Calculations on an In atom (neighbours O at 2.05, 2.07, 2.17, 2.19, 2.34 and 2.42 Å; nearest metal Zn at 3.02 Å) in low-density a-InGaZnO$_4$ (ρ = 5.24 g/cm³) (quenched structure 5, no defects) with DFT-r2SCAN (remark: not checked against measurements; a learned potential made the glass) yield a ΔE$_B$(In 1s, initial state) with respect to the pristine-film In average of 0.17 eV.
With DFT-r2SCAN, we obtain for an In atom (bonded to 5 O; 3.03 Å from the defect) at interstitial H (charge -1; as H on metal; nearest metals Zn at 1.7 Å, In at 1.9 Å, In at 2.6 Å, Zn at 2.7 Å and In at 3.0 Å) in amorphous In-Ga-Zn oxide (In:Ga:Zn = 2:1:1) (remark: not checked against measurements; a learned potential made the glass; usually not the lowest form at this charge; without the cell's charged background, about 0.2 eV higher per unit of positive charge; with the core hole its sign may differ) a ΔE$_B$(In 1s, initial state) with respect to the pristine-film In average of -0.14 eV and an initial-state In 1s core-level binding energy shift relative to the same atom in the defect-free structure of -0.16 eV.